Simulation summary

A N dopant on a S site (next to 4 Zn) in Cd1 S3 Se1 Zn3 (Amm2, #38) (site fraction 1/12) was studied in HSE06, where its calculated largest gap near EF equals 1.993 eV and its calculated highest occupied to lowest unoccupied eigenvalue gap equals 0.000 eV.